Calculated properties

We ran r2SCAN+rVV10 with HSE06 band edges on the gallium self-interstitial in Ga$_2$Te$_3$ (#9) (under the most favorable growth conditions for the defect) and found that its E$_f$(q = +3, E$_F$ = E$_{VBM}$) is 0.54 eV, its E$_f$(q = +2, E$_F$ = E$_{VBM}$) is 1.05 eV, its E$_f$(q = +1, E$_F$ = E$_{VBM}$) is 1.16 eV, its E$_f$(q = 0, E$_F$ = E$_{VBM}$) is 2.49 eV and its E$_f$(q = -1, E$_F$ = E$_{VBM}$) is 3.83 eV.

We ran r2SCAN+U on a disordered solid solution of Ni$_x$Mg$_{1-x}$Ta$_2$O$_6$ (x = 0.5) (#136) and found that its average nearest-neighbor distance d(Ni–O) is 2.09 angstrom and its average nearest-neighbor distance d(Mg–O) is 2.09 angstrom.

When Mg3MnH7(21-30) (P6_3/mmc, no. 194) (terminated by a half-occupied layer of H over 2 H (out of Mg2H3), Mg2H (out of Mg2H3), a half-occupied layer of H and Mg2Mn2, from the bulk band edges) is calculated with r2SCAN, the ionization energy is 4.18 eV.

We ran r2SCAN with HSE06 band edges on the titanium vacancy in MgAgAs-type TiPtGe and found that its number of unpaired electrons (q = +2) is 0.00, its number of unpaired electrons (q = +1) is 1, its number of unpaired electrons (q = 0) is 0.00, its number of unpaired electrons (q = -1) is 1, its number of unpaired electrons (q = -2) is 2 and its number of unpaired electrons (q = -3) is 1.

We ran r2SCAN on a learned potential's paths on Nd migration by the vacancy mechanism in NdOs4Sb12 (Im-3) (path: the easiest) and found that its migration barrier is 3.62 eV.

We ran r2SCAN+rVV10 on a (10$\bar{1}$4)-oriented surface of NaGdSe$_2$ (#166) (top layer NaGdSe$_2$, then NaGdSe$_2$, from the bulk band edges) and found that its E$_{vac}$ − E$_{CBM}$ is 3.10 eV.

We ran r2SCAN on a (010)-oriented surface of TiMnSi$_2$ (#55) (top layer half a plane of Mn, then 2 Ti) and found that its work function is 3.83 eV.

When the (100) surface of Sr7GeN6 (Pbcn) (ending in Sr over Sr and N) is calculated with r2SCAN, the surface formation energy is 0.87 J m-2.

When the (11-1) surface of Fe6Ga5 (C2/m) (ending in half a plane of Fe over Ga) is calculated with r2SCAN, the work function is 4.40 eV.

We ran HSE06 on a (001)-oriented surface of triclinic Ag$_2$Mo$_2$O$_7$ (top layer Ag, then O, from the bulk band edges) and found that its ionization energy is 6.76 eV.

When S vacancy in AgAlSeS (Cc) (in the growth that favours it most) is calculated with r2SCAN with HSE06 band edges, the E$_f$(q = +2, E$_F$ = E$_{VBM}$) is 0.42 eV, the E$_f$(q = 0, E$_F$ = E$_{VBM}$) is 2.00 eV, the E$_f$(q = -1, E$_F$ = E$_{VBM}$) is 4.32 eV and the E$_f$(q = -2, E$_F$ = E$_{VBM}$) is 7.17 eV.

When Ge on As's site in GeAs2O4 (P21/c) (site 4e at 0.27 0.59 0.71) is calculated with r2SCAN with HSE06 band edges (remark: further charges may be stable), the number of unpaired electrons (q = 0) is 1 and the number of unpaired electrons (q = -1) is 0.00.

We ran r2SCAN+rVV10 on a (001)-oriented surface of Mg(NH$_3$)(H$_5$BN)$_2$ (#14) (top layer N (out of NH), then half a plane of H, H (out of NH) and HB, from the bulk band edges) and found that its E$_{vac}$ − E$_{CBM}$ is 1.66 eV.

When a (100)-oriented surface of Ba$_6$Fe$_8$S$_{15}$ (#87) (top layer S, then half a plane of Ba, 2 S and 2 Fe, from the bulk band edges) is calculated with r2SCAN, the E$_{vac}$ − E$_{CBM}$ is 3.80 eV.

We ran r2SCAN on a (001)-oriented surface of Fe$_2$AlB$_2$ MAB phase (top layer half a plane of AlB$_2$, then 2 Fe) and found that its m$_{loc}$ of the uppermost Fe sites is 1.77 μ_B.

When interstitial H in Hg2Ge2AsP3 (C2) is calculated with r2SCAN with HSE06 band edges, the (+/0) thermodynamic transition level above the valence band edge is 0.49 eV and the donor ionization energy (+/0) is 0.00 eV.

When a (211)-oriented surface of Sr$_3$Ru$_4$Ga$_4$ (#217) (top layer half a plane of Ga, then 2 Ga and, on the other side, top layer half a plane of Ga, then SrRuGa) is calculated with r2SCAN, the mean specific surface energy is 1.35 J m-2 and the average of the principal surface stresses (mean of both faces, tension positive) is 1.3 N/m.

When the sulfur vacancy in Na$_2$Ba$_2$UO$_2$S$_4$ (#2) (most favourable growth environment for this defect, position 2i, (x, y, z) = (0.32, 0.66, 0.82)) is calculated with r2SCAN with HSE06 band edges (remark: further charges may be stable), the defect formation energy at mid-gap is 1.00 eV.

We ran r2SCAN on the (100) surface of inverse spinel CuGa2O4 (Imma) (ending in half a plane of CuO2 over Ga2O2) and found that its m$_{loc}$ of the uppermost Cu sites is 0.65 μ_B.

We ran r2SCAN+rVV10 on Tl2InAlS4 (Pmn21) and found that its calculated band gap is 1.52 eV.

When a (010)-oriented surface of Cu$_2$Fe$_2$Ge$_4$O$_{13}$ (#11) (top layer half a plane of Cu, then Fe, 4 O, Ge$_4$O$_5$, 4 O, Fe, 2 Cu and Fe, from the bulk band edges) is calculated with r2SCAN+U, the E$_{vac}$ − E$_{CBM}$ is 5.42 eV.

When the cadmium vacancy in ordered Hg$_{0.25}$Cd$_{0.75}$Se (#31) (site 4b, x/a = 0.25, y/b = 0.67, z/c = 0.0) is calculated with r2SCAN+rVV10 with HSE06 band edges, the no-phonon line energy for electron trapping by the defect in charge state -1 is 0.50 eV, the reorganisation energy λ for electron capture by a centre of charge -1 is 0.43 eV, the ⟨ħω⟩ (e⁻ capture, initial q = -1) is 11 meV, the lower limit of the Huang-Rhys parameter for electron capture at q = -1 is 39.0 and the classical NMP barrier (e⁻ capture, initial charge state -1) is 0.00 eV.

We ran r2SCAN with HSE06 band edges on carbon replacing oxygen in wurtzite BeO (#186) and found that its FWHM at 300 K of the luminescence from hole capture by a centre of charge -2 is 0.95 eV.

We ran r2SCAN with HSE06 band edges on nitrogen replacing oxygen in c-In$_2$O$_3$ and found that its FWHM at 300 K of the luminescence from hole capture by a centre of charge -1 is 0.52 eV.